Crystal	Space group	Case	Theory	Remark	Surface energy [J/m²]	experimental value
CsCl-type LaTl	Pm-3m	(110) surface, 13.9 Å film	mBEEF	doubtful: it includes the strain energy of another functional's geometry	0.72	-
zircon-type TmVO₄(110) surface	-	film thickness 7.5 Å	PET-OMat-S (machine-learned potential)	-	0.77	-
In₂Se₅(100) surface	I4/m, tetragonal	film thickness 10.9 Å	GGA-PBEsol	-	0.24	-
Sr₂ScBiO₆(010) surface	P2₁/c, monoclinic	film thickness 8.7 Å	r²SCAN+D3(BJ)-ATM	-	1.44	-
BaZn2Bi2	P-3m1	(10-11) surface, 3.6 Å film	HSE06	doubtful: it includes the strain energy of another functional's geometry	0.31	-
SrAuBi(112̄0) surface	P6₃mc, hexagonal	film thickness 7.2 Å	GGA-PBEsol	-	0.68	-
Rh₃CoGa₄(110) surface	P4/mmm, tetragonal	film thickness 8.4 Å	HSE06	doubtful: it includes the strain energy of another functional's geometry	1.51	-
Ca₂PbBr₆(101̄0) surface	P3̄1m, trigonal	film thickness 12.6 Å	PBEsol+D3(BJ)	doubtful: it includes the strain energy of another functional's geometry	0.49	-
CaAuAs(112̄0) surface	P6̄m2, hexagonal	film thickness 10.8 Å	GGA-PBEsol	-	0.90	-
LiRuO3	Pnma	(001) surface, 5.0 Å film	HSE06	doubtful: it includes the strain energy of another functional's geometry	1.07	-
AgInTe₂(010) surface	Pna2₁, orthorhombic	film thickness 4.5 Å	r²SCAN+D3(BJ)-ATM	-	0.34	-
Pu2Rh2In	P4/mbm	(100) surface, 11.1 Å film	r²SCAN	-	1.21	-
RuCrO₄(100) surface	Cmmm, orthorhombic	film thickness 12.6 Å	r²SCAN+rVV10	doubtful	1.84	-
BaMgAsF(100) surface	P4/nmm, tetragonal	film thickness 13.1 Å	HSE06	-	0.76	-
Ti₃Mo(110) surface	Imma, orthorhombic	film thickness 4.5 Å	optB88-vdW	doubtful: it includes the strain energy of another functional's geometry	2.14	-
fcc Zr(110) surface	-	film thickness 11.0 Å	r²SCAN	-	1.74	Zr (α (hcp), P63/mmc): mean surface energy 1.9 J/m²
ordered Hg₀.₅Zn₀.₅S(010) surface	Cm, monoclinic	film thickness 7.9 Å	HSE06	-	0.29	-
KRh2As2	I4/mmm	(100) surface, 7.9 Å film	GGA-PBEsol	-	1.07	-
BaPd2Ge	P63/mmc	(11-20) surface, 10.9 Å film	GGA-PBEsol	-	0.94	-
Ti₃Ta(100) surface	Imm2, orthorhombic	film thickness 5.6 Å	r²SCAN	-	2.18	-
Hf₂ZrC₂N(101̄0) surface	P3̄m1, trigonal	film thickness 11.3 Å	r²SCAN+SOC	doubtful: it includes the strain energy of another functional's geometry	3.95	-
VW₅Mo₆(001) surface	Immm, orthorhombic	film thickness 19.9 Å	HISS	doubtful: it includes the strain energy of another functional's geometry	3.78	-
UPdSn(101̄0) surface	P6₃/mmc, hexagonal	film thickness 4.3 Å	PET-OMat-S (machine-learned potential)	-	1.04	-
KCuCl2	R-3m	(10-10) surface, 9.8 Å film	HSE06	doubtful: it includes the strain energy of another functional's geometry	0.24	-
Ba₂AgO₄(001) surface	I4/mmm, tetragonal	film thickness 6.4 Å	HSE12s	doubtful: it includes the strain energy of another functional's geometry	0.47	-
CdZn₂S₂Se(112̄0) surface	R3m, rhombohedral	film thickness 9.8 Å	r²SCAN+D4	-	0.42	-
Li₂PbO₃(010) surface	C2/c, monoclinic	film thickness 9.3 Å	r²SCAN	-	1.47	-
Co₃Pd₂Ni₃(112̄0) surface	R3m, rhombohedral	film thickness 3.8 Å	r²SCAN	-	2.07	-
TiV₂Ru(110) surface	F4̄3m, cubic	film thickness 8.5 Å	LDA	doubtful: it includes the strain energy of another functional's geometry	2.95	-
IrAlF₆(101̄0) surface	R3̄, rhombohedral	film thickness 7.1 Å	HSE06	-	1.21	-
orthorhombic CaPbO₃(100) surface	-	film thickness 8.9 Å	GGA-PBEsol	-	1.05	-
CsVI₃(101̄0) surface	P6₃/mmc, hexagonal	film thickness 13.8 Å	HSE06	not the ground state	0.06	-